Pm-3m YAg(100)/Fd-3m ZnCr2O4(100) stack
functional: r2SCAN+rVV10 with HSE06 band edges
remark: this method failed a lab check: a barrier's change between two metals on one substrate
Schottky barrier height for electrons: 1.74 eV
Schottky barrier height for holes: 2.51 eV

InP3 contact to 6H-SiC(000-1)
functional: r2SCAN with HSE06 band edges
remark: this method failed its lab check
Schottky barrier height for electrons: 0.77 eV
Schottky barrier height for holes: 2.14 eV

ScSn2 contact to SiGe(110)
functional: r2SCAN with HSE06 band edges
remark: this method failed its lab check
Schottky barrier height for electrons: 0.52 eV
Schottky barrier height for holes: 0.52 eV

PdCoO2 contact to Ge(110)
functional: r2SCAN with HSE06 band edges
remark: this method failed its lab check
Schottky barrier height for electrons: 0.25 eV
Schottky barrier height for holes: 0.40 eV

Pm-3m TmIn3(110)/P-3m1 Sm2O2S(01-11) stack
functional: r2SCAN+rVV10 with HSE06 band edges
remark: this method failed a lab check: a barrier's change between two metals on one substrate; 4f levels left out
Schottky barrier height for electrons: 1.05 eV
Schottky barrier height for holes: 2.88 eV

Fd-3m Bi2Ir2O7(100) on I-42d SiO2(100)
functional: r2SCAN+rVV10 with HSE06 band edges
remark: this method failed a lab check: a barrier's change between two metals on one substrate
Schottky barrier height for electrons: 3.58 eV
Schottky barrier height for holes: 4.25 eV

Co2Si contact to Si(110), with C segregated at the interface
functional: r2SCAN with HSE06 band edges
remark: this method failed its lab check
Schottky barrier height for electrons: 0.59 eV
Schottky barrier height for holes: 0.53 eV

HfGe2 contact to 3C-SiC(110)
functional: r2SCAN with HSE06 band edges
remark: this method failed its lab check
Schottky barrier height for electrons: 0.69 eV
Schottky barrier height for holes: 1.53 eV

P63/mmc Ti3AlC2(0001)/C2/m GaTe(20-1) stack
functional: r2SCAN+rVV10 with HSE06 band edges
remark: this method failed a lab check: a barrier's change between two metals on one substrate
Schottky barrier height for electrons: 1.28 eV
Schottky barrier height for holes: 0.37 eV

HfO2(100) (polar orthorhombic hafnia type)–Hf(0001) interface
functional: r2SCAN+rVV10 with HSE06 band edges
Schottky barrier height for electrons: 1.52 eV
measured: Hf on HfO2: Schottky barrier for electrons = 2.15 eV (passive film grown on the metal, in electrolyte, internal photoemission)

(212)-oriented NiSi contact on (001)-oriented silicon, with boron substituted for silicon at the interface, areal density 1.69 × 10¹⁴ cm⁻²
functional: r2SCAN
remark: the Fermi level reaches a band edge; an idealized interface; this method failed its lab check
barrier height for electrons (Φ_B,n): 0.74 eV
hole barrier height: 0.04 eV

Nb5Si3 contact to Si(001), with Y segregated at the interface
functional: r2SCAN with HSE06 band edges
remark: this method failed its lab check
Schottky barrier height for electrons: 0.27 eV
Schottky barrier height for holes: 0.85 eV